Simulation summary

According to r2SCAN meta-GGA, hexagonal MnNb₂Si₃ (space group P6₃/mmc) has an average QTAIM atomic volume of Nb of 13.9 Å3, an average QTAIM atomic volume of Mn of 11.7 Å3 and an average QTAIM atomic volume of Si of 13.6 Å3.
At the r²SCAN + SOC level, monoclinic BaSi₇N₁₀ (space group Pc) shows an energy separation of the spin-split valence bands of 0.00 meV and a conduction-band spin splitting of 0.00 meV.
At the r²SCAN+U level, Tl2Ba2CaCu2O8 (space group I4/mmm) shows a shortest Cu–O bond length of 1.96 angstrom, a shortest Tl–O bond length of 2.07 angstrom, a shortest Ca–O bond length of 2.50 angstrom and a shortest Ba–O bond length of 2.73 angstrom.
According to r²SCAN+rVV10, tetragonal SnBaTl₂Se₄ (space group I-42m) has a formation energy per atom of -0.97 eV per atom.
According to r2SCAN meta-GGA, tetragonal RuMg₃Er₂ (space group P4/mmm) has a modulus of elasticity in shear of 33.7 GPa, a Young's modulus E of 83.8 GPa, a Poisson's coefficient ν of 0.24, a ρ of 6.11 g/cm3, a modulus of hydrostatic compression of 51.4 GPa and a universal elastic anisotropy index of 1.3.
According to r2SCAN meta-GGA, MgPtGe (space group Pnma) has a magnesium electric field gradient (Vzz) of 1.00 ×10²¹ V/m², a quadrupole asymmetry parameter for magnesium of 0.35, a Mg quadrupolar coupling magnitude of 4.83 MHz, a maximum magnesium nuclear quadrupole resonance (NQR) frequency of 1.42 MHz, a germanium electric field gradient (Vzz) of 5.93 ×10²¹ V/m² and a quadrupole asymmetry parameter for germanium of 0.93.
According to r²SCAN shifted to the HSE06 gap, Rh2Zr2O7 (space group Fd-3m) has a long-wavelength refractive index of 2.47, a high-frequency dielectric constant of 6.08, a refractive index at 589 nm of 2.57, an Abbe number Vd of 18, an optical absorption edge at 1 μm⁻¹ (direct transitions only) of 3.49 eV and a calculated E_onset − Eg of 0.56 eV.
According to r²SCAN+rVV10 shifted to the HSE06 gap, trigonal TbNdCs₂Te₄ (space group P-3m1) has a long-wavelength refractive index of 2.48, a high-frequency dielectric constant of 6.14, a refractive index at 589 nm of 2.79, a long-wavelength birefringence of 0.115, a birefringence at 589 nm of 0.224 and an optical absorption edge at 1 μm⁻¹ (direct transitions only) of 2.63 eV.
According to r2SCAN meta-GGA, tetragonal Au₂Pd₄La₂Ge (space group I4/mmm) has an average QTAIM atomic volume of La of 20.7 Å3, an average QTAIM atomic volume of Pd of 20.2 Å3, an average QTAIM atomic volume of Au of 23.1 Å3 and an average QTAIM atomic volume of Ge of 14.5 Å3.
At the r2SCAN meta-GGA level, tetragonal RuCoLa₂Si₂ (space group P-4m2) shows a modulus of elasticity in shear of 41.7 GPa, a Young's modulus E of 102 GPa, a Poisson's coefficient ν of 0.22, a ρ of 6.59 g/cm3, a modulus of hydrostatic compression of 49.1 GPa and a universal elastic anisotropy index of 2.6.
At the r2SCAN meta-GGA level, orthorhombic IrRu₅Sc₆ (space group Immm) (remark: metallic, and in good metals electrons carry most of the heat) shows a ratio of bulk modulus to shear modulus of 2.45, a longitudinal sound velocity vL of 5.43 km s⁻¹, a shear wave velocity of 2.79 km s⁻¹, an average sound speed v_avg of 3.13 km s⁻¹, a ΘD of 367 K and a lower limit of lattice thermal conductivity of 0.95 W/mK.
At the r2SCAN meta-GGA level, tetragonal TlAuAg₂Mg₂Sc₂ (space group P-4m2) shows an ε2^inter(0.5 eV) of 57, an ε2^inter(0.75 eV) of 53, an ε2^inter(1 eV) of 38, an ε2^inter(1.25 eV) of 24, an ε2^inter(1.5 eV) of 16 and an ε2^inter(2 eV) of 9.7.
According to r2SCAN meta-GGA, tetragonal GaPt₅Mg₄ (space group P4/mmm) has a mean Bader effective charge QB of Mg of 1.62 e, a mean Bader effective charge QB of Pt of -1.48 e and a mean Bader effective charge QB of Ga of 0.90 e.
According to r2SCAN meta-GGA, monoclinic V₂RbSbO₈ (space group C2/m) has a mean Bader effective charge QB of Rb of 0.91 e, a mean Bader effective charge QB of V of 2.28 e, a mean Bader effective charge QB of Sb of 3.18 e and a mean Bader effective charge QB of O of -1.08 e.
At the r2SCAN meta-GGA level, tetragonal AuCuSc₂C (space group P4/mmm) shows an ε1 at 633 nm of 0.97 and an imaginary part of the relative permittivity at 633 nm of 14.
According to r2SCAN meta-GGA, monoclinic UTl₂LiS₄ (space group P2/m) has a largest sphere-integrated spin magnetic moment of 1.19 μ_B.
At the HSE06 hybrid DFT level, orthorhombic SnZrSe₄ (space group Imm2) shows a calculated direct gap Eg^dir of 1.28 eV, a calculated band gap with SOC of 0.81 eV and a calculated lowest direct energy gap with spin–orbit effects of 1.21 eV.
At the r2SCAN meta-GGA level, tetragonal In₂MgLa₉ (space group P4/mmm) shows a formation energy per atom of -0.27 eV per atom.
According to r2SCAN meta-GGA, orthorhombic In₃Ir₂Ca (space group Cmcm) has an ε1 at 633 nm of -0.40 and an imaginary part of the relative permittivity at 633 nm of 14.
At the r²SCAN+rVV10 level, In2GaAs3 (space group I-4m2) shows an elastic constant C11 of 114 GPa, an elastic constant C12 of 27.0 GPa, an elastic constant C13 of 49.6 GPa, an elastic constant C33 of 95.1 GPa, an elastic constant C44 of 43.0 GPa and an elastic constant C66 of 22.0 GPa.
At the r2SCAN meta-GGA level, cubic Zn₃Hf (space group Pm-3m) shows a B0 of 113 GPa.
According to r2SCAN meta-GGA, orthorhombic CuPd₃Sr₄ (space group Pmm2) has a mean atomic volume of 27.5 Å³ per atom.
According to r2SCAN meta-GGA, orthorhombic Cu₂GdLiF₈ (space group I222) has a magnetization of 0.41 T.
According to r²SCAN+rVV10, rhombohedral ordered HgTe₀.₅Se₀.₅ (space group R3m) has a formation energy per atom of -0.18 eV per atom.